* monoclinic HfO2 (space group P21/c, #14), W–Lu defect pair (W_Hf–Lu_Hf), charge -1, spin 1, about C1 symmetry, nucleus: Hf with 7 O at 2.04 to 2.24 Å, 3.41 Å from the atom with the most spin: PBEsol on HSE06 geometries (remark: hardly checked against measurements for such a metal; the isotropic part lacks core polarization) isotropic ¹⁷⁷Hf hyperfine coupling a 9.78 MHz, axial ¹⁷⁷Hf hyperfine coupling b (A∥ = a + 2b) 0.29 MHz
* HfZrO4 (space group Pc), Ta on Hf's site, polar orthorhombic phase, Hf and Zr in alternate (001) planes, charge -2, spin 1/2, about C1 symmetry, nucleus: Hf with 7 O at 2.06 to 2.44 Å, 3.13 Å from the atom with the most spin: r2SCAN on HSE06 geometries (remark: hardly checked against measurements for such a metal; this charge is never the stable one; the isotropic part lacks core polarization) isotropic ¹⁷⁷Hf hyperfine coupling a 22.9 MHz, axial ¹⁷⁷Hf hyperfine coupling b (A∥ = a + 2b) 3.75 MHz